Computed values

* NH3(ad) on a Mo(110) slab preloaded with 2.3 C5H4Et groups per nm², 1.75 nm² cell: rev-vdW-DF2 shortest bond from adsorbate N to surface Mo 2.29 Å, N-H bond length within the adsorbate 1.02 Å